DFT results

compound & symmetry & functional & bare plasma frequency ω$_{pl}$ [eV] & r.m.s. Fermi speed [×10⁵ m/s] & ρ·λ [×10⁻¹⁶ Ω m²] & ω$_p$,min [eV] & maximum plasma energy ħω_p [eV] & best-axis ρλ [×10⁻¹⁶ Ω m²] \\
\hline
Mg$_2$Rh$_3$Ga & P-3m1, #164 & r²SCAN & 6.18 & 7.67 & 10.1 & 5.67 & 6.43 & 9.41 \\